- amorphous In-Ga oxide (In:Ga = 1:2), O atom (bonded to 1 In and 2 Ga; 3.03 Å from the defect) at interstitial H (charge -1; as H on metal; nearest metals Ga at 1.8 Å, In at 2.0 Å, In at 2.7 Å, Ga at 3.2 Å and In at 3.4 Å): HSE06 on r2SCAN geometries (remark: such values missed their lab check; a learned potential made the glass; usually not the lowest form at this charge) ¹⁷O quadrupolar coupling constant C_Q 4.85 MHz